Calculated properties

1. non-crystalline Si<sub>3</sub>N<sub>4</sub> with 4.3 surface NH<sub>2</sub> and 4.3 surface NH per square nanometer, reaction [C2H2N3]* + Ru(EtCp)2 → EtCp* + [C2H2N3]Ru(EtCp) (Ru(EtCp)2 = bis(ethylcyclopentadienyl)ruthenium) at a full inhibitor layer of 1,2,4-triazole (bound by triazole + NH2* → C2H2N3* + NH3; 3.4 per nm²), 1.16 nm² periodic slab, gas held at 10 Pa: transition-state theory on rev-vdW-DF2//r²SCAN+rVV10 (remark: not checked against measurements; from a constrained structure, not a true saddle; its edge-sharing tetrahedra may be unusually reactive; one patch of a glass that a learned potential made; the slab has a lower form; with estimated vibrations) log10[k(250 °C)/s⁻¹] for the adsorbed precursor state reacting -33.1
2. zb-GaN:Zn,Hf with Zn on 8.33% and Hf on 8.33% of cation sites, zero stress, one Ga<sub>40</sub>Zn<sub>4</sub>Hf<sub>4</sub>N<sub>48</sub> special quasirandom structure (SQS): GGA-PBEsol (remark: not checked against measurements) unit-cell parameter a 4.540 Å
3. Pt(001)/wz-AlN(0001)/Pt(001) heterostructure under short-circuit conditions, t<sub>FE</sub> = 8 cation layers, Pt (FCC) strained to match the FE, single domain, abrupt metal/FE interfaces: PBEsol with a finer k-mesh on r²SCAN+rVV10 geometries (remark: the same calculation in HSE06 missed its lab check) Schottky barrier for electrons Φ<sub>Bn</sub> (P away from the contact) 2.97 eV, n-type SBH (polarization into the interface) 3.10 eV, hole barrier height for polarization directed away from the interface 1.26 eV, hole injection barrier at the electrode to which the polarization points 1.13 eV
4. reaction of H<sub>3</sub>PO<sub>4</sub> with Si(OSiH<sub>3</sub>)(OH)F–OSiH<sub>3</sub> (model compound for SiO<sub>2</sub>) that cleaves the Si–O linkage in aqueous solution, associative pathway, 3 additional explicit waters, etchant concentration 1 mol/L: PBE0-D3(BJ)/SMD//B3LYP-D4 (remark: this method missed its lab check; the change with temperature is unreliable) log₁₀(k<sub>TST</sub>/s⁻¹) per bond (80 °C, [etchant] = 1 M) 3.0, log₁₀(k<sub>TST</sub>/s⁻¹) per bond (160 °C, [etchant] = 1 M) 2.8
5. a 6-atom Ti cluster on Al(111), lowest heaped or upright form: r²SCAN+rVV10 d<sub>min</sub>(Ti-Ti) in the cluster 2.46 Å, nearest-neighbor distance to a surface Al atom 2.57 Å, cluster net spin magnetic moment from Hirshfeld analysis 7.1 μB, cluster/support interaction energy with the isolated cluster kept at its adsorbed geometry (positive for attraction) 11.37 eV
6. amorphous In-Ga-Zn oxide (In:Ga:Zn = 1:3:6), hydroxyl's O at interstitial H (charge +1): r²SCAN with half a core hole (remark: such values missed their lab check; a learned potential made the glass; some sites aren't minima in HSE06; some sites include a lasting rearrangement of the glass) site-averaged O K-edge XANES onset energy (3 sites with 3 Zn nearest neighbors, 0.25 Mb cross-section criterion, 1 eV broadening, energy scale aligned with the measured ZnO peak) 533.79 eV, center of gravity of the O K-edge absorption from 528 to 548 eV (mean of 15 sites, 1 eV broadening, energy scale calibrated to the measured ZnO peak) 540.21 eV, O K-edge absorption centroid (528–548 eV, 1 eV broadening, calibrated to the measured ZnO peak, minimum over 15 sites) 539.72 eV, centroid energy E<sub>c</sub> of the O K-edge X-ray absorption spectrum (integration window 528–548 eV, 1 eV broadening, measured ZnO peak as energy calibrant, largest value for 15 sites) 540.66 eV, 1-standard-deviation spread in the center of gravity of the O K-edge absorption spectrum over 15 sites 0.28 eV, centre of gravity of the oxygen K-edge absorption spectrum in the range 528–548 eV (broadened by 1 eV, calibrated to the experimental ZnO peak), mean for the 3 sites with 1 Ga and 1 Zn nearest neighbours 540.39 eV
7. F solute at the Σ9 (221)[1-10] STGB in fcc Cu, solute in place of Cu, solute density per area 1.3 nm⁻²: r²SCAN + Landauer transport (remark: this method missed its lab check on pure metals' clean boundaries) additional specific resistance due to the solute 0.134 fΩ m², ASR (area-specific resistance) 0.382 fΩ m², average probability of electron reflection 30.4 %, specific Landauer conductance (per unit area) 0.7939 ×10¹⁵ S/m²
8. Hf<sub>0.5</sub>Zr<sub>0.5</sub>O<sub>2</sub> in space group Pca2₁ (No. 29), (001)-oriented film at +2% biaxial strain, single Hf<sub>16</sub>Zr<sub>16</sub>O<sub>64</sub> special quasirandom structure: r²SCAN (remark: not checked against measurements) unit-cell parameter a 5.372 Å, cell parameter b 5.152 Å, unit-cell dimension along the c axis 5.024 Å
9. reaction Rh(CH2CHCH2)(CO)2(g) + 3 (CH3)2NNH2(g) → Rh(s) + 3 CH3NCH2(g) + 3 HCN(g) + 2 CO(g) + 11/2 H2(g): CCSD(T) with measured sublimation enthalpies ΔH_298K for the reaction 3.75 eV
10. monoclinic Pt<sub>3</sub>Si: optB88-vdW//rev-vdW-DF2 Δ<sub>f</sub>H at T = 298 K within the harmonic approximation -0.465 eV/atom
11. monoclinic HfO<sub>2</sub>, complex formed by Hf-site Si and O-site N (Si<sub>Hf</sub>–N<sub>O</sub>), charge -1, at a 4-fold site of O, C1 symmetry, local vibrational mode: the 2nd highest of 2: r²SCAN (remark: its lab check passed, but had no case like this; may lie within the host's longitudinal optical band) mode frequency (harmonic) 841 cm^-1, harmonic frequency with the defect's ²⁸Si replaced by ³⁰Si 838 cm^-1, localised-mode wavenumber in the harmonic approximation for ¹⁵N rather than ¹⁴N on the defect's N site 835 cm^-1
12. the gas-phase dissociative electron attachment e⁻ + AsOF → AsF⁻ + O: PBE0-D3(BJ)//ωB97X-D3(BJ) (remark: not checked against measurements) thermochemical onset at 0 K 4.33 eV
13. Ti5Si3 (space group P63/mcm), interstitial Mo: RPBE on r²SCAN geometries (remark: not checked against measurements; a lower, disordered structure isn't counted; it pushes an atom of Si off its site) impurity formation energy of Mo with μ_Mo = E<sub>bulk</sub>(Mo) 2.55 eV
14. gas-phase dissociative electron attachment e⁻ + Ti(OEt) → Ti + OEt⁻: ωB97M-V//ωB97X-D3(BJ) (remark: not checked against measurements; a ground state's spin is unsure) thermochemical onset at 0 K 2.22 eV
15. (32-51) twin in hcp Hf: GGA-PBEsol (remark: the same calculation in r2SCAN missed its lab check) σ<sub>GB</sub> (grain boundary energy) 0.818 J/m²
16. layered hexagonal (held flat) AlN with In on 8.33% of the cation sites, clamped to the wurtzite phase's (0001) plane at +3% biaxial strain, one quasi-random Al44In4N48 cell: r²SCAN+rVV10 (remark: not checked against measurements) ΔE vs. wurtzite film 258.9 meV per formula unit
17. BN (space group F-43m), P at an interstitial site (P<sub>i</sub>), +3 charge state, excluding phonon scattering by free carriers: HSE06 (partly with r²SCAN force constants) + T-matrix and Boltzmann transport (remark: the same calculation in r2SCAN missed its lab check on dopants that give free carriers; the defect's scattering is probably a little low; from a small supercell, whose images affect the defect strongly) lattice thermal conductivity κ<sub>L</sub> (300 K, 1e17 defects/cm³) 901 W m-1 K-1, lattice component of the thermal conductivity at 300 K with 1 × 10¹⁸ defects per cm³ 870 W m-1 K-1, lattice thermal conductivity at 300 K for a defect concentration of 1 × 10¹⁹ cm⁻³ 682 W m-1 K-1, lattice thermal conductivity at 300 K for a defect concentration of 1 × 10²⁰ cm⁻³ 327 W m-1 K-1, phonon thermal conductivity at 300 K and a defect density of 1 × 10²¹ cm⁻³ 119 W m-1 K-1
18. bare W(100), one impact of a neutral 8 eV He atom, incident along the normal, on a line that passes 1.81 Å from W at the top and 1.89 Å from W at the top, slab at 0 K: r²SCAN molecular dynamics (remark: one trajectory, not a mean) maximum penetration depth of He below the topmost surface atom (negative if above it) 1.01 Å, smallest projectile–W internuclear distance during the collision 1.41 Å, highest single-atom tungsten recoil energy in the target 0.45 eV
19. w-CdSe with a 180° domain wall on (11-20), armchair-type inversion domain boundary, (0001) biaxial strain -3%: r²SCAN+rVV10 (remark: not checked against measurements) σ<sub>DW</sub> 159.5 mJ/m², activation energy per unit area for moving the entire domain wall one step 120.1 mJ/m², critical electric field for barrier-free rigid-wall translation at 0 K 22 MV/cm, polarization difference across the domain wall 108.8 μC/cm²
20. the reaction Rh(CO)* → Rh* + CO* on Si-terminated MnP-type RhSi(011) (axes b < a < c): r²SCAN+rVV10//rev-vdW-DF2 (remark: this method puts whole depositions too far uphill) reaction energy for separately adsorbed reactants and products 0.98 eV
21. gaseous Ti(NMe2), name: (dimethylamido)titanium: binary-encounter-Bethe (BEB) theory on Hartree-Fock orbitals with an ωB97M-V threshold (remark: not checked against measurements; Hartree-Fock's electronic state may differ from DFT's; a ground state's spin is unsure) ⟨σ<sub>ion</sub> v⟩ for Maxwellian electrons at kT_e = 2 eV 2.1e-15 m³/s, ⟨σ<sub>ion</sub> v⟩ for Maxwellian electrons at kT_e = 3 eV 8.6e-15 m³/s, ⟨σ<sub>ion</sub> v⟩ for Maxwellian electrons at kT_e = 5 eV 3.3e-14 m³/s, ⟨σ<sub>ion</sub> v⟩ for Maxwellian electrons at kT_e = 10 eV 1.2e-13 m³/s
22. a-In–Ga–Zn–O with cation ratio In:Ga:Zn = 1:4:1, O atom (bonded to 3 Ga; 2.97 Å from the defect) at interstitial H (charge +1; as a hydroxyl; nearest metals Ga at 2.4 Å, Ga at 2.6 Å, In at 2.6 Å, Ga at 2.8 Å and Ga at 2.9 Å): r²SCAN (remark: not checked against measurements; a learned potential made the glass; includes a lasting rearrangement of the glass; without the cell's charged background, about 0.2 eV higher per unit of positive charge; with the core hole its sign may differ) ΔE<sub>B</sub>(O 1s, initial state) with respect to the pristine-film O average 0.19 eV, O 1s binding energy shift in the initial-state approximation, relative to the same atom without the defect 0.37 eV
23. monoclinic ZrO<sub>2</sub>(-111), hydroxylated (4.5 bridging OH per nm²), reaction Hf(NMe2)4 → Hf(NMe2)3* + NMe2* (Hf(NMe2)4 = tetrakis(dimethylamido)hafnium), slab cell with a surface area of 1.33 nm²: optB88-vdW//r²SCAN+rVV10 (remark: not checked against measurements) reaction energy before product desorption, relative to the separated reactants -2.40 eV
24. an isolated pair of neutral B and Os atoms, lowest electronic state found, head-on collision, by centre-of-mass energy: scalar-relativistic MP2 (remark: not checked against measurements) classical turning point at 1000 eV 0.4183 Å, classical turning point at 3000 eV 0.2738 Å
25. ordered Hf<sub>0.5</sub>Zr<sub>0.5</sub>O<sub>2</sub> (space group Pc), complex formed by a vacant O site and O-site F (Va<sub>O</sub>–F<sub>O</sub>), polar orthorhombic phase, Hf and Zr in alternate (001) planes, charge 0, spin 1/2, on the O site with 2 Hf and 1 Zr at a mean 2.11 Å and the O site with 2 Hf and 2 Zr at a mean 2.19 Å, about C1 symmetry, nucleus: Zr with 6 O at 2.05 to 2.27 Å, 3.53 Å from the atom with the most spin: HSE (remark: hardly checked against measurements for such a metal; much of the isotropic part may be the PAW potential's error; the isotropic part is numerically unsure by about 3 MHz; the orbital term is left out, and may be large; the isotropic part lacks core polarization) ⁹¹Zr hyperfine interaction tensor eigenvalue closest to zero -10.0 MHz, intermediate-magnitude principal value of the ⁹¹Zr hyperfine tensor -13.5 MHz, ⁹¹Zr principal hyperfine coupling constant of largest magnitude -29.1 MHz
26. polar orthorhombic (Pca21) ZrO2 with La on 3.12% of the cation sites, Ga on 3.12% of the cation sites and compensating vacancies on 1.56% of the O sites, stress-free, one quasi-random Zr30LaGaO63 cell, single domain, axis 1 the long one and 3 along the polarization as counted from fluorite: GGA-PBEsol (remark: not checked against measurements) C<sub>44</sub> 79 GPa, C<sub>55</sub> 77 GPa, C<sub>66</sub> 106 GPa
27. gas-phase reaction BF2Cl → BF2 + Cl: ωB97M-V//PBE0-D3(BJ) (remark: not checked against measurements) bond dissociation enthalpy at 298 K 518.1 kJ mol⁻¹, reaction free energy at 298 K and 1 bar 478 kJ mol⁻¹, reaction free energy at 500 K and 1 bar 450 kJ mol⁻¹, reaction free energy at 700 K and 1 bar 422 kJ mol⁻¹
28. amorphous InGaZnO4 of low density (4.75 g/cm³), O atom (bonded to 2 Ga and 1 Zn; 2.67 Å from the defect) at interstitial H (charge -1; as a hydroxyl; nearest metals Ga at 2.3 Å, Zn at 2.5 Å, Ga at 2.7 Å, Ga at 2.8 Å and Zn at 3.0 Å): r²SCAN (remark: not checked against measurements; a learned potential made the glass; it may ionize in a larger cell; metals trap two of the electrons, and in HSE06 such forms are almost never as stable as charge +1; includes a lasting rearrangement of the glass; without the cell's charged background, about 0.2 eV higher per unit of positive charge; with the core hole its sign may differ) ΔE<sub>B</sub>(O 1s, initial state) with respect to the pristine-film O average 0.47 eV, O 1s binding energy shift in the initial-state approximation, relative to the same atom without the defect 0.05 eV
29. gaseous AlMeCl2(PH3): PBE0-D3(BJ) dipole moment μ 5.05 D, HOMO level -8.04 eV, computed E<sub>LUMO</sub> − E<sub>HOMO</sub> 7.24 eV, zero-point energy (ZPE) 172.7 kJ mol⁻¹, S°_298 408 J/(mol K), harmonic wavenumber of the strongest infrared band 522 cm^-1
30. aqueous cleavage of the Si-O bond of Si(C(CH3)3)(OH)2-OSiH3 (a cluster model of a low-k film or a silane's monolayer) by F⁻, associative pathway, 3 additional explicit waters, etchant concentration 1 mol/L: r²SCAN-D4/SMD//B3LYP-D4 (remark: this method missed its lab check) ΔG‡ at 25 °C (maximum rise in G from the reactants or any prior minimum) 77.3 kJ mol⁻¹, log₁₀(k<sub>TST</sub>/s⁻¹) per bond (25 °C, [etchant] = 1 M) -0.8
31. ZrCp(NMe2)3 adsorbed on chlorinated rutile TiO2(110), with 2.6 terminal Cl and 2.6 bridging Cl per nm², adsorbed as the whole molecule, 0.87 per square nanometre: r²SCAN+rVV10 (remark: the gap nearly closes, so it's sensitive to the cell and method) q<sub>ads</sub> (Bader, net) 0.45 e, ΔE<sub>vac</sub> on adsorption -1.90 eV, unsigned net spin moment of the adsorbate by Hirshfeld population analysis 0.47 μB
32. gas-phase dissociation C2F5I⁻ → CF2ICF2⁻ (as loosely held pieces) + F, parent molecule: pentafluoroiodoethane: ωB97M-V//ωB97X-D3(BJ) (remark: not checked against measurements) energy change on dissociation at 0 K 3.48 eV